DFT results

trigonal Ti3Mo2Cu in P-3m1 by MACE-MPA-0 (machine-learned potential) -> C44 49.88 GPa, Poisson's ratio (Hill) 0.351, longitudinal wave velocity of the polycrystalline aggregate 5.343 km/s, polycrystalline transverse sound velocity 2.560 km/s, elastic-constant Debye temperature TD 345.2 K
tetragonal FeCo2Ni9 in P4/mmm, at 4 gigapascals by LDA -> DOS within ~0.4 eV of EF 1.242 states/eV per atom, electron spin polarization in an energy window around EF -63.15 %, largest local magnetic moment (spin contribution) 2.663 μ_B, spin-orbit-induced magnetic anisotropy energy (positive for an easy axis) -0.019 meV per atom, MAE density (easy axis if positive) -0.310 MJ/m³, local orbital moment on the most magnetic species 0.057 μ_B
trigonal PtNi3Cu2 in P-3m1 by PBEsol -> magnetic moment per atom 0.26 Bohr magnetons per atom
triclinic FeVSb2O8F2 in P-1 by PET-OMat-S (machine-learned potential) -> compression modulus 67 GPa
tetragonal Al4GaN4As in I-4m2, uniaxial strain ∥ [001]: +3% by r²SCAN -> a-axis lattice constant 3.234 Å, lattice constant c 24.08 Å, calculated density 4.069 g/cc, average nearest-neighbor distance 1.974 Å, shortest As–X distance (X in the first shell) 2.374 Å, largest As–ligand distance in the first coordination shell 2.374 Å
FeCu12In3 in P4/mmm by PBEsol -> magnetic moment per atom 0.17 Bohr magnetons per atom
monoclinic CuGe2As3 in Cc, at 0.5 gigapascals by SOGGA -> average volume per atom 21.4 Å3/atom
rhombohedral Ir4Bi4TeS3 in R3 by r²SCAN -> calculated direct gap Eg,dir 1.038 eV
Mg4Ag4Bi3Sb in I4mm by r²SCAN -> compression modulus 55 GPa
tetragonal CeSc2In3 in P4/mmm by PET-OMat-S (machine-learned potential) -> average volume per atom 24.1 Å3/atom
tetragonal Fe2Co5Ni in I4/mmm by EAM (force field) -> C44 100.5 GPa, Poisson's ratio (Hill) 0.350, longitudinal wave velocity of the polycrystalline aggregate 5.203 km/s, polycrystalline transverse sound velocity 2.500 km/s, elastic-constant Debye temperature TD 373.7 K
trigonal CdZn7S7Se in P3m1 by PET-MAD-S 1.6 (machine-learned potential) -> average volume per atom 20.6 Å3/atom
cubic Cu2ZnO4 in Fd-3m by PET-OMat-S (machine-learned potential) -> average volume per atom 10.6 Å3/atom
tetragonal BaLaMn2S5 in P4/mmm, at 8 gigapascals by PBEsol -> volumetric change -12.88 %
triclinic NaAgTa2N4 in P1 by PBEsol -> hole effective mass (harmonic mean over directions) 1.246 m_e
tetragonal Sc2Ir4SnGe in P4/nmm by PET-OMat-S (machine-learned potential) -> compression modulus 184 GPa